crystal & symmetry & method & result \\
\hline
Rh$_9$Ni$_2$Co & P4/mmm & r2SCAN & μ$_{0M}$ 0.67 T; spin polarization of the density of states at the Fermi level -32 % \\
Ag$_3$Na$_4$KF$_{12}$ & Im-3 & r2SCAN & μ$_{0M}$ 0.083 T; spin polarization of the density of states at the Fermi level 100 % \\
PuAgCsBr$_5$ & C2/c & r2SCAN+rVV10 & μ$_{0M}$ 0.20 T \\
LaScNi10 & Pmmm & r2SCAN & μ$_{0M}$ 0.27 T; spin polarization of the density of states at the Fermi level -53 % \\
bixbyite nickel(III) oxide & - & r2SCAN+U & μ$_{0M}$ 0.49 T; spin polarization of the density of states at the Fermi level 100 % \\
EuCs$_2$P$_2$O$_7$ & C2/c & r2SCAN & μ$_{0M}$ 0.39 T \\
Ga$_2$Co$_6$Y$_3$ & Im-3m & r2SCAN & μ$_{0M}$ 0.49 T; spin polarization of the density of states at the Fermi level -56 % \\
NiPd2Cu & P4/mmm & r2SCAN & μ$_{0M}$ 0.29 T; spin polarization of the density of states at the Fermi level -57 % \\
IrFr$_2$F$_6$ & I4/mmm & r2SCAN & μ$_{0M}$ 0.059 T \\
Mg2PtGaO6 & R3 & r2SCAN & μ$_{0M}$ 0.10 T; spin polarization of the density of states at the Fermi level -47 % \\
SnNi$_5$S & P4/mmm & r2SCAN & μ$_{0M}$ 0.10 T; spin polarization of the density of states at the Fermi level -9 % \\
L12 HgTi$_3$ & - & r2SCAN & μ$_{0M}$ 0.67 T; spin polarization of the density of states at the Fermi level 67 % \\
Y4ZnC2Bi & P-6m2 & r2SCAN & μ$_{0M}$ 0.079 T; spin polarization of the density of states at the Fermi level -2 % \\
CuK$_2$Cl$_2$F$_2$ & Cmce & r2SCAN+U & μ$_{0M}$ 0.083 T \\
K3NpCl6 & R-3 & r2SCAN+rVV10 & μ$_{0M}$ 0.14 T \\
NiLaCa$_2$ & Cmcm & r2SCAN & μ$_{0M}$ 0.043 T; spin polarization of the density of states at the Fermi level 15 % \\
GaV$_2$ & Pnma & r2SCAN & μ$_{0M}$ 0.034 T; spin polarization of the density of states at the Fermi level 18 % \\
MnAg$_3$Se$_4$ & I-42m & r2SCAN+rVV10 & μ$_{0M}$ 0.12 T; spin polarization of the density of states at the Fermi level 68 % \\
Ir$_4$Ni$_5$W & P-1 & r2SCAN & μ$_{0M}$ 0.25 T; spin polarization of the density of states at the Fermi level 3 % \\
RuMnLaGe$_2$ & I-4m2 & r2SCAN & μ$_{0M}$ 0.35 T; spin polarization of the density of states at the Fermi level 36 % \\
Cs6VCl8 & Fm-3m & r2SCAN+U+rVV10 & μ$_{0M}$ 0.057 T \\
Rh$_4$Ni$_4$Fe & I4/mmm & r2SCAN & μ$_{0M}$ 0.98 T; spin polarization of the density of states at the Fermi level -30 % \\
Rb4LaNp3S8 & R-3m & r2SCAN+rVV10 & μ$_{0M}$ 0.30 T \\
AmNaS$_2$ & R-3m & r2SCAN & μ$_{0M}$ 0.74 T; spin polarization of the density of states at the Fermi level 100 % \\
SnNi$_9$Ta$_2$ & P4/mmm & r2SCAN & μ$_{0M}$ 0.076 T; spin polarization of the density of states at the Fermi level 7 % \\
Cs8Ir3O8 & C2/m & r2SCAN+rVV10 & μ$_{0M}$ 0.023 T; spin polarization of the density of states at the Fermi level 100 % \\
In$_2$ZrSc & P4/mmm & r2SCAN & μ$_{0M}$ 0.071 T; spin polarization of the density of states at the Fermi level 21 % \\
Sc2Mn3RhSi4 & P-4m2 & r2SCAN & μ$_{0M}$ 0.11 T; spin polarization of the density of states at the Fermi level -21 % \\
AlHfSc$_{14}$ & Amm2 & r2SCAN & μ$_{0M}$ 0.041 T; spin polarization of the density of states at the Fermi level -14 % \\
Eu$_7$Cl$_2$F$_{12}$ & P-6 & r2SCAN & μ$_{0M}$ 1.70 T \\
TaZrO$_4$ & P2$_1$/c & r2SCAN & μ$_{0M}$ 0.084 T; spin polarization of the density of states at the Fermi level 33 % \\
Ir$_3$NpCa$_2$ & R-3m & r2SCAN & μ$_{0M}$ 0.28 T; spin polarization of the density of states at the Fermi level 13 % \\